Simulation summary

Compound	Symmetry	System	Method	Result
NbTaO₅	Pm	neutral O-site vacancy (V_{O}) (next to 2 Ta), 28-atom cell, from the pure elements	SevenNet-l3i5 (machine-learned potential)	defect formation enthalpy ΔHf 4.65 eV
Ge₂InSbTe₅	P3m1	substitutional As on the Te site (As_{Te}) (site 3 of 5), 1 in 20	rVV10	DOS near EF (about ±0.4 eV) 0.327 states/eV per atom
Ti₃CN₂	P3̄m1	substitutional F on the N site (F_{N}), 1 in 8	SevenNet-l3i5 (machine-learned potential)	substitution energy -0.44 eV
TaScBa₂S₆	R3̄	(112̄0) slab, 10.6 Å film	DFT-PBE	calculated band gap Eg 0.95 eV